Simulation summary

compound & space group & case & method & remark & result \\
\hline
In$_4$BAs$_5$ & R3m, #160 & on the lattice of In4BSb5 & HSE & - & calculated band gap E$_g$ 0.0 eV \\
strontium copper germanide (SrCuGe$_3$) & I4mm, #107 & - & HSE & without LO-TO splitting & highest phonon wavenumber at q = 0 (without LO–TO splitting) 228 cm⁻¹ \\
RbNa2Sc3Se6 & Cm & - & HSE12 & - & calculated band gap E$_g$ 2.7 eV \\
LaPd4Zn & Cmmm & -1.5% biaxial strain in the (100) plane & HISS & - & V/N 18 Å3/atom \\
ZrTi$_3$Si$_2$Ge$_2$ & Pm, #6 & - & GGA-PBEsol & - & V/N 16 Å3/atom \\
Hf$_2$V$_2$CN$_3$ & Pmm2, #25 & - & GGA-PBEsol & - & lowest zone-centre optic mode frequency (negative when imaginary) -85.92 cm⁻¹ \\
Ir2Te & P63/mmc & - & r²SCAN & without LO-TO splitting & highest phonon wavenumber at q = 0 (without LO–TO splitting) 162 cm⁻¹ \\
PtSeTe & C2/m, #12 & +1.5% shear strain between [010] and [001] & r2SCAN+D3(BJ) & - & mean nearest-neighbour distance 2.574 Å; shortest center-to-vertex distance in the Pt coordination polyhedron 2.522 Å; longest center-to-vertex distance in the Pt coordination polyhedron 2.684 Å \\